Calculated properties

1. RbTlHfS3 (P2_1/m): r2SCAN+rVV10 Vzz(Rb) 5.40 ×10²¹ V/m², ηQ(Rb) 0.70, size of the Rb NMR quadrupolar coupling CQ 17.4 MHz, position of the highest-frequency peak in the rubidium NQR spectrum 9.40 MHz, Vzz(Tl) -13.6 ×10²¹ V/m², ηQ(Tl) 0.61
2. Ni7Ir2Cu2 (P-1): r2SCAN Vzz(Cu) -0.52 ×10²¹ V/m², ηQ(Cu) 0.73, size of the Cu NMR quadrupolar coupling CQ 2.77 MHz, position of the highest-frequency peak in the copper NQR spectrum 1.50 MHz
3. Cs3Sr2PbBr9 (P-3m1): r2SCAN+rVV10 Vzz(Sr) -0.037 ×10²¹ V/m², ηQ(Sr) 0.00, size of the Sr NMR quadrupolar coupling CQ 0.276 MHz, position of the highest-frequency peak in the strontium NQR spectrum 0.046 MHz, Vzz(Pb) 0.21 ×10²¹ V/m², ηQ(Pb) 0.00
4. CaNiIrSi2 (I-4m2): r2SCAN Vzz(Ca) -1.32 ×10²¹ V/m², ηQ(Ca) 0.01, size of the Ca NMR quadrupolar coupling CQ 1.30 MHz, position of the highest-frequency peak in the calcium NQR spectrum 0.279 MHz, Vzz(Ni) -2.70 ×10²¹ V/m², ηQ(Ni) 0.07
5. SrGd2O4 (Pnma): r2SCAN Vzz(Sr) 2.37 ×10²¹ V/m², ηQ(Sr) 0.05, size of the Sr NMR quadrupolar coupling CQ 17.5 MHz, position of the highest-frequency peak in the strontium NQR spectrum 2.91 MHz
6. Ag2BiGaS4 (Pmn2_1): r2SCAN Vzz(Ag) 3.71 ×10²¹ V/m², ηQ(Ag) 0.91, Vzz(Bi) -13.5 ×10²¹ V/m², ηQ(Bi) 0.11, size of the Bi NMR quadrupolar coupling CQ 137 MHz, position of the highest-frequency peak in the bismuth NQR spectrum 22.9 MHz
7. Rb2NaCmBr6 (Fm-3m): r2SCAN+rVV10 Vzz(Rb) 0.00 ×10²¹ V/m², Vzz(Na) 0.00 ×10²¹ V/m², Cm EFG Vzz 0.00 ×10²¹ V/m², Vzz(Br) 5.71 ×10²¹ V/m², ηQ(Br) 0.00, size of the Br NMR quadrupolar coupling CQ 42.6 MHz
8. YbRe2O8 (P-3m1): r2SCAN+rVV10 Vzz(Re) 13.5 ×10²¹ V/m², ηQ(Re) 0.00, size of the Re NMR quadrupolar coupling CQ 634 MHz, position of the highest-frequency peak in the rhenium NQR spectrum 190 MHz
9. C12H8ClN3OS (P-1): r2SCAN+rVV10 Vzz(O) 13.9 ×10²¹ V/m², ηQ(O) 0.09, size of the O NMR quadrupolar coupling CQ 8.58 MHz, position of the highest-frequency peak in the oxygen NQR spectrum 2.57 MHz, Vzz(S) 21.9 ×10²¹ V/m², ηQ(S) 0.42
10. YbNiGa4 (Cmcm): r2SCAN Vzz(Ni) -1.23 ×10²¹ V/m², ηQ(Ni) 0.85, size of the Ni NMR quadrupolar coupling CQ 4.82 MHz, position of the highest-frequency peak in the nickel NQR spectrum 2.68 MHz
11. K2In3GaI6 (C2/m): r2SCAN+rVV10 Vzz(K) 0.195 ×10²¹ V/m², ηQ(K) 0.79, size of the K NMR quadrupolar coupling CQ 0.284 MHz, position of the highest-frequency peak in the potassium NQR spectrum 0.156 MHz, Vzz(Ga) -1.11 ×10²¹ V/m², ηQ(Ga) 0.22
12. Ba3CaLa2Cu6O13 (Cm): r2SCAN+U Vzz(Ca) -1.52 ×10²¹ V/m², ηQ(Ca) 0.11, size of the Ca NMR quadrupolar coupling CQ 1.50 MHz, position of the highest-frequency peak in the calcium NQR spectrum 0.321 MHz
13. Y3Cu2Au (P4/mmm): r2SCAN Vzz(Cu) 0.50 ×10²¹ V/m², ηQ(Cu) 0.00, size of the Cu NMR quadrupolar coupling CQ 2.68 MHz, position of the highest-frequency peak in the copper NQR spectrum 1.34 MHz
14. PrRuO3 (Pnma): r2SCAN Vzz(Ru) -12.4 ×10²¹ V/m², ηQ(Ru) 0.59, size of the Ru NMR quadrupolar coupling CQ 138 MHz, position of the highest-frequency peak in the ruthenium NQR spectrum 39.2 MHz
15. cubic potassium calcium chloride: r2SCAN+rVV10 Vzz(K) 0.00 ×10²¹ V/m², Vzz(Ca) 0.00 ×10²¹ V/m², Vzz(Cl) 2.13 ×10²¹ V/m², ηQ(Cl) 0.00, size of the Cl NMR quadrupolar coupling CQ 4.21 MHz, position of the highest-frequency peak in the chlorine NQR spectrum 2.10 MHz
16. cesium tetraiodogallate (CsGaI4) (I-4): r2SCAN+rVV10 Vzz(Cs) 2.22 ×10²¹ V/m², ηQ(Cs) 0.00, size of the Cs NMR quadrupolar coupling CQ 0.184 MHz, position of the highest-frequency peak in the cesium NQR spectrum 0.039 MHz, Vzz(Ga) 0.39 ×10²¹ V/m², ηQ(Ga) 0.00
17. Li4Ca3Ge2N6 (C2/m): r2SCAN Vzz(Li) 0.20 ×10²¹ V/m², ηQ(Li) 0.19, size of the Li NMR quadrupolar coupling CQ 0.196 MHz, position of the highest-frequency peak in the lithium NQR spectrum 0.098 MHz, Vzz(Ge) -10.9 ×10²¹ V/m², ηQ(Ge) 0.87
18. ZrRhPtGa (I-4m2): r2SCAN Vzz(Ga) 2.60 ×10²¹ V/m², ηQ(Ga) 0.00, size of the Ga NMR quadrupolar coupling CQ 10.7 MHz, position of the highest-frequency peak in the gallium NQR spectrum 5.37 MHz
19. Zr2OsPtSb2 (I-42d): r2SCAN Vzz(Zr) 2.34 ×10²¹ V/m², ηQ(Zr) 0.99, size of the Zr NMR quadrupolar coupling CQ 9.97 MHz, position of the highest-frequency peak in the zirconium NQR spectrum 2.64 MHz, Vzz(Sb) -8.08 ×10²¹ V/m², ηQ(Sb) 0.82
20. ScTa2C3 (Immm): r2SCAN Vzz(Sc) -1.54 ×10²¹ V/m², ηQ(Sc) 0.45, size of the Sc NMR quadrupolar coupling CQ 8.19 MHz, position of the highest-frequency peak in the scandium NQR spectrum 1.72 MHz, Vzz(Ta) -3.36 ×10²¹ V/m², ηQ(Ta) 0.23
21. TiSiAs (P4/nmm): r2SCAN Vzz(As) 6.09 ×10²¹ V/m², ηQ(As) 0.00, size of the As NMR quadrupolar coupling CQ 45.8 MHz, position of the highest-frequency peak in the arsenic NQR spectrum 22.9 MHz
22. MnGaAm3S7 (P6_3): r2SCAN Vzz(Mn) -0.43 ×10²¹ V/m², ηQ(Mn) 0.00, size of the Mn NMR quadrupolar coupling CQ 3.40 MHz, position of the highest-frequency peak in the manganese NQR spectrum 1.02 MHz, Vzz(Ga) -0.47 ×10²¹ V/m², ηQ(Ga) 0.00
23. FeGa4Al (I4/mcm): r2SCAN Vzz(Fe) -0.27 ×10²¹ V/m², ηQ(Fe) 0.00, Vzz(Ga) -6.57 ×10²¹ V/m², ηQ(Ga) 0.65, size of the Ga NMR quadrupolar coupling CQ 27.1 MHz, position of the highest-frequency peak in the gallium NQR spectrum 14.5 MHz
24. Ti4CuC2S (P-6m2): r2SCAN Vzz(S) 2.68 ×10²¹ V/m², ηQ(S) 0.00, size of the S NMR quadrupolar coupling CQ 4.50 MHz, position of the highest-frequency peak in the sulfur NQR spectrum 2.25 MHz